Calculated properties

crystal; space group; observed; functional; remark; result
ReS2Se2W; R3m; -; PBE+D3(BJ); -; DOS near EF (about ±0.2 eV) 0.485 states/eV per atom
Ga2InP2As; Imm2; -; PBE0@PBE; -; theoretical band gap 2.17 eV
CdFeO2; P4/mmm; -; DFT (LDA); without LO-TO splitting; highest phonon wavenumber at q = 0 (without LO–TO splitting) 610 cm⁻¹
BiNa6Sb; P-6m2; -; hybrid DFT (HSE06); -; theoretical band gap 0.47 eV
Cd2SSe; P3m1; -; MS2; doubtful: it includes the strain energy of another functional's geometry; E_f -0.59 eV atom⁻¹
ClHLi2; R-3m; -; DFT-PBEsol; -; low-frequency dielectric constant 16.6
Mn2NdO8Sr3; Amm2; -; DFT (r2SCAN); 4f levels left out; theoretical band gap on the k-point mesh, which may exceed the true gap (0 if below 0.1 eV) 0.00 eV
NaGaO2; R-3m; NaGaO2 (β-NaFeO2 type, Pna21): density 3.91 g/cm³; DFT-PBEsol; -; "mass density 5.010 g/cc; average distance from each atom to its closest neighbor 2.109 Å; lattice constant a 2.990 Å; c lattice constant 16.02 Å; mean Ga-site bond distance (CN = 4) 2.025 Å"